Q: What does r²SCAN give for a Ga atom (neighbours O at 1.79, 1.81 and 1.85 Å; H at 1.69 Å; nearest metal Ga at 3.02 Å; 1.69 Å from the defect) at an O vacancy holding one H (charge -1; as H on metal; the missing O was bonded to 2 Ga and 1 Zn; nearest metals Ga at 1.7 Å, Ga at 1.8 Å, Zn at 3.1 Å, Zn at 3.3 Å and In at 3.4 Å) in InGaZnO4 (amorphous, low density, 5.24 g/cm³) (remark: such values missed their lab check; a learned potential made the glass; metals trap two of the electrons, and in HSE06 such forms are almost never as stable as charge +1)?
A: The quadrupole coupling C_Q of ⁷¹Ga is -15.2 MHz and the field-gradient asymmetry η is 0.73.